Calculated properties

formula  symmetry  case  theory  remark  E$_{form}$ [eV]
ordered Hf$_{1.5}$Zr$_{0.5}$Mn  P4/mmm, tetragonal  neutral Hf monovacancy (V$_{Hf}$) (14-fold site), 24-atom cell, from the pure elements  MACE-MPA-0 (machine-learned potential)  -  3.73
SrZnB$_2$O$_5$  C2, monoclinic  neutral B monovacancy (V$_{B}$), 27-atom cell, from the pure elements  PBEsol  -  8.27
ordered In$_{0.125}$Ga$_{0.25}$Al$_{0.625}$N  Pmm2, orthorhombic  neutral N monovacancy (V$_{N}$) (site 2 of 6), 32-atom cell, from the pure elements  r2SCAN  -  4.73
HfPtGe  Pnma, orthorhombic  neutral Ge-on-Pt antisite defect (Ge$_{Pt}$), 24-atom cell, from the pure elements  HSE06  doubtful: it includes the strain energy of another functional's geometry  3.36
Y6SiTe3S2  C2/m  neutral S vacancy, 36-atom cell, from the pure elements  PET-OMat-S (machine-learned potential)  -  4.53
Sc$_2$ZrAlC  P4/mmm, tetragonal  neutral Sc monovacancy (V$_{Sc}$), 30-atom cell, from the pure elements  r2SCAN  -  3.64
Si$_5$C$_3$  P3m1, trigonal  neutral interstitial C (C$_{i}$), 32-atom cell, Si-rich  SCAN  doubtful: it includes the strain energy of another functional's geometry  1.91
ScIn2N3  P3m1  neutral Sc-on-In antisite (site 1 of 2), 24-atom cell, from the pure elements  LDA  doubtful: it includes the strain energy of another functional's geometry  -3.61